We ran DFT (PBEsol) on Si-site Au (site 3 of 3) in beta′-Mg9Si5 (1 of 10 replaced) and found that its DOS within ~0.4 eV of EF is 0.234 states/eV per atom.
We ran HSE06 hybrid DFT on a film, in (100) orientation, of CuLaNiSi2 (slab thickness of about 8 Å, indexed in the ordered cell, Cu atoms nearest the surface replaced with Ag) and found that its DOS within ~0.2 eV of EF is 0.396 states/eV per atom.
We ran AM05 on the (100) surface of tetragonal AlAuTi in I4mm, tetragonal (8.8 Å thick film) and found that its workfunction is 3.58 eV.
We ran HISS+SOC on the (100) surface of tetragonal Pb2SeTe in I41/amd, tetragonal (15.7 Å thick film) and found that its E_vac − E_CBM is 4.43 eV.